| compound | symmetry | functional | remark | E_f [eV/atom] |
|---|---|---|---|---|
| tetragonal Ru₃Ta₂Ti | #123 | r²SCAN | - | -0.52 |
| rhombohedral BeCd₂Te₄Zn | #160 | SG4 | doubtful: it includes the strain energy of another functional's geometry | -0.27 |
| NbPt2S2Se4 | P3m1 | rVV10 | - | -0.53 |
| BaMg3O4 | Cmmm | GGA-PBEsol | - | -2.36 |
| trigonal Mg₂S₃TeZn₂ | #156 | WC | - | -0.86 |
| orthorhombic B₄Co₅NiSc₂ | #65 | GGA-PBEsol | - | -0.61 |
| tetragonal AgCdCuGeTe₄ | #82 | PET-OMAD-S (machine-learned potential) | - | -0.11 |
| MgCd3Hg2Se2Te4 | P1 | HSE | - | -0.62 |
| orthorhombic Ba₄Cl₅Sb | #71 | optB86b-vdW | doubtful: it includes the strain energy of another functional's geometry | -2.34 |
| hexagonal C₂Hf₄InZn | #187 | DFT-LDA | doubtful: it includes the strain energy of another functional's geometry | -0.66 |
| tetragonal AlCoPtTi | #119 | GGA-PBEsol | - | -0.79 |
| triclinic GaPt₁₀Sn | #2 | DFT-LDA | doubtful: it includes the strain energy of another functional's geometry | -0.23 |
| monoclinic Al₂SSe₂ | #12 | DFT-LDA | - | -0.96 |
| orthorhombic Al₂Ru₃Si | #65 | optB88-vdW | doubtful: it includes the strain energy of another functional's geometry | -0.65 |
| Cd2Hg2ZnSTe4 | Cm | SCAN+rVV10 | doubtful: it includes the strain energy of another functional's geometry | -0.35 |
| orthorhombic AlGa₂In₃N₆ | #25 | r²SCAN | - | -0.47 |